Calculated properties

When CsLiHfTe3 in Cmcm is calculated with r²SCAN, the electronic part of the relative permittivity (εel) is 8.25, the lowest optical phonon frequency is 24 1/cm, the top of the phonon spectrum at Γ with the LO–TO correction applied is 389 1/cm, the largest principal Born effective charge of Hf is 8.44 e and the maximum refractive index n over all polarization directions is 3.26.